compound, case, method, remark, result
a free-standing (111) film of 6 cation layers cut from polar orthorhombic (Pca21) ZrO2, "polar axis c, with 1 × (OH⁻ added on the positive face and H⁺ added on the negative face), doped with 2 Al for Zr and 1 O vacancy per 46 Å² cell, dopants in the outermost cation layer at the polarization's positive face", r2SCAN+rVV10, not checked against measurements; includes a lasting rearrangement of the host, mean doping-induced bond-vector change in cation layer 1 from the positive polar face 0.73 Å; mean doping-induced bond-vector change in cation layer 2 from the positive polar face 0.17 Å; mean doping-induced bond-vector change in cation layer 3 from the positive polar face 0.04 Å; mean doping-induced bond-vector change in cation layer 4 from the positive polar face 0.01 Å; mean doping-induced bond-vector change in cation layer 5 from the positive polar face 0.00 Å; mean doping-induced bond-vector change in cation layer 6 from the positive polar face 0.00 Å
a free-standing (10-10) film of 6 cation layers cut from wurtzite (P63mc) ZnO, "2×1 cell, bare, doped with 1 Ga for Zn and 1 N for O per 34 Å² cell, dopants in the middle layers", r2SCAN+rVV10, not checked against measurements, "mean doping-induced bond-vector change in cation layer 1 from the surface, averaged over both faces 0.01 Å; mean doping-induced bond-vector change in cation layer 2 from the surface, averaged over both faces 0.03 Å; mean doping-induced bond-vector change in cation layer 3 from the surface, averaged over both faces 0.07 Å"
"m-ZrO2 (-111) slab in vacuum (P21/c, 6 cation layers)", "bare termination, 44 Å² cell containing 1 Ta in place of Zr and 1 N in place of O, at the outermost cation layer", r2SCAN+rVV10, not checked against measurements, mean doping-induced bond-vector change in cation layer 1 from the dopant-side face 0.11 Å; mean doping-induced bond-vector change in cation layer 2 from the dopant-side face 0.06 Å; mean doping-induced bond-vector change in cation layer 3 from the dopant-side face 0.03 Å; mean doping-induced bond-vector change in cation layer 4 from the dopant-side face 0.01 Å; mean doping-induced bond-vector change in cation layer 5 from the dopant-side face 0.01 Å; mean doping-induced bond-vector change in cation layer 6 from the dopant-side face 0.01 Å
unsupported (101) thin film of I41/amd anatase TiO2 with a thickness of 6 metal-atom layers, "2×1, bare, 1 Zr for Ti per cell (39 Å²), dopants in the topmost cation layer", r2SCAN+rVV10, not checked against measurements, mean doping-induced bond-vector change in cation layer 1 from the dopant-side face 0.11 Å; mean doping-induced bond-vector change in cation layer 2 from the dopant-side face 0.05 Å; mean doping-induced bond-vector change in cation layer 3 from the dopant-side face 0.02 Å; mean doping-induced bond-vector change in cation layer 4 from the dopant-side face 0.01 Å; mean doping-induced bond-vector change in cation layer 5 from the dopant-side face 0.01 Å; mean doping-induced bond-vector change in cation layer 6 from the dopant-side face 0.00 Å
"m-HfO2 (-111) slab in vacuum (P21/c, 6 cation layers)", "with 2 H2O taken up on each face, doped with 1 La for Hf and 1 interstitial H per 44 Å² cell, dopants in the second cation layer", r2SCAN+rVV10, not checked against measurements, mean doping-induced bond-vector change in cation layer 1 from the dopant-side face 0.13 Å; mean doping-induced bond-vector change in cation layer 2 from the dopant-side face 0.20 Å; mean doping-induced bond-vector change in cation layer 3 from the dopant-side face 0.05 Å; mean doping-induced bond-vector change in cation layer 4 from the dopant-side face 0.02 Å; mean doping-induced bond-vector change in cation layer 5 from the dopant-side face 0.01 Å; mean doping-induced bond-vector change in cation layer 6 from the dopant-side face 0.01 Å
"m-HfO2 (-111) slab in vacuum (P21/c, 6 cation layers)", "bare film, 1 Hf replaced by Zr per 44 Å², dopants in the central layers", r2SCAN+rVV10, not checked against measurements, "mean doping-induced bond-vector change in cation layer 1 from the surface, averaged over both faces 0.00 Å; mean doping-induced bond-vector change in cation layer 2 from the surface, averaged over both faces 0.00 Å; mean doping-induced bond-vector change in cation layer 3 from the surface, averaged over both faces 0.01 Å"
(10-10) slab in vacuum with 6 cation layers cleaved from bulk wurtzite ZnO (space group P6_3mc), "2×1, no adsorbates, 1 In_Zn + 1 N_O / 34 Å², dopants in cation layer 2 counted from the surface", r2SCAN+rVV10, not checked against measurements, mean doping-induced bond-vector change in cation layer 1 from the dopant-side face 0.07 Å; mean doping-induced bond-vector change in cation layer 2 from the dopant-side face 0.10 Å; mean doping-induced bond-vector change in cation layer 3 from the dopant-side face 0.06 Å; mean doping-induced bond-vector change in cation layer 4 from the dopant-side face 0.01 Å; mean doping-induced bond-vector change in cation layer 5 from the dopant-side face 0.01 Å; mean doping-induced bond-vector change in cation layer 6 from the dopant-side face 0.00 Å
a free-standing (100) film of 6 cation layers cut from polar orthorhombic (Pca21) ZrO2, "polar axis c, 1×2 cell, bare, doped with 1 Sn for Zr per 51 Å² cell, dopants in the second cation layer", r2SCAN+rVV10, not checked against measurements, mean doping-induced bond-vector change in cation layer 1 from the dopant-side face 0.08 Å; mean doping-induced bond-vector change in cation layer 2 from the dopant-side face 0.12 Å; mean doping-induced bond-vector change in cation layer 3 from the dopant-side face 0.04 Å; mean doping-induced bond-vector change in cation layer 4 from the dopant-side face 0.01 Å; mean doping-induced bond-vector change in cation layer 5 from the dopant-side face 0.01 Å; mean doping-induced bond-vector change in cation layer 6 from the dopant-side face 0.00 Å
"m-ZrO2 (-111) slab in vacuum (P21/c, 6 cation layers)", "adsorbate-free, 2 Dy substituted for Zr and 1 O removed per 44 Å² cell, Dy one cation layer below the outermost", r2SCAN+rVV10, not checked against measurements; includes a move of the O vacancy to the surface, mean doping-induced bond-vector change in cation layer 1 from the dopant-side face 0.81 Å; mean doping-induced bond-vector change in cation layer 2 from the dopant-side face 0.47 Å; mean doping-induced bond-vector change in cation layer 3 from the dopant-side face 0.25 Å; mean doping-induced bond-vector change in cation layer 4 from the dopant-side face 0.13 Å; mean doping-induced bond-vector change in cation layer 5 from the dopant-side face 0.07 Å; mean doping-induced bond-vector change in cation layer 6 from the dopant-side face 0.05 Å
"m-HfO2 (001) slab in vacuum (P21/c, 6 cation layers)", "p(2×1), clean surfaces, 1 Y on Hf sites plus 1 H interstitial per 53 Å², dopants in the top cation layer", r2SCAN+rVV10, not checked against measurements, mean doping-induced bond-vector change in cation layer 1 from the dopant-side face 0.24 Å; mean doping-induced bond-vector change in cation layer 2 from the dopant-side face 0.07 Å; mean doping-induced bond-vector change in cation layer 3 from the dopant-side face 0.03 Å; mean doping-induced bond-vector change in cation layer 4 from the dopant-side face 0.01 Å; mean doping-induced bond-vector change in cation layer 5 from the dopant-side face 0.01 Å; mean doping-induced bond-vector change in cation layer 6 from the dopant-side face 0.01 Å
"m-Hf0.5Zr0.5O2 (001) slab in vacuum (P21/c, 6 cation layers)", "2×1 lateral cell, Hf and Zr alternating plane by plane, bare surfaces, 1 Zn on Hf sites and 1 O vacancy per 53 Å² cell, dopants in the second cation layer in from the face with the lower vacuum level before doping", r2SCAN+rVV10, not checked against measurements, "mean Δ bond vector, doped vs undoped, cation layer 1 from the face with the higher undoped vacuum level 0.03 Å; mean Δ bond vector, doped vs undoped, cation layer 2 from the face with the higher undoped vacuum level 0.04 Å; mean Δ bond vector, doped vs undoped, cation layer 3 from the face with the higher undoped vacuum level 0.07 Å; mean Δ bond vector, doped vs undoped, cation layer 4 from the face with the higher undoped vacuum level 0.16 Å; mean Δ bond vector, doped vs undoped, cation layer 5 from the face with the higher undoped vacuum level 0.65 Å; mean Δ bond vector, doped vs undoped, cation layer 6 from the face with the higher undoped vacuum level 0.75 Å"
a free-standing (101) film of 6 cation layers cut from tetragonal (P42/nmc) ZrO2, "indexed on a 3.6 × 3.6 × 5.2 Å cell, bare, doped with 1 Ce for Zr per 45 Å² cell, dopants in the middle layers", r2SCAN+rVV10, not checked against measurements, "mean doping-induced bond-vector change in cation layer 1 from the surface, averaged over both faces 0.06 Å; mean doping-induced bond-vector change in cation layer 2 from the surface, averaged over both faces 0.06 Å; mean doping-induced bond-vector change in cation layer 3 from the surface, averaged over both faces 0.08 Å"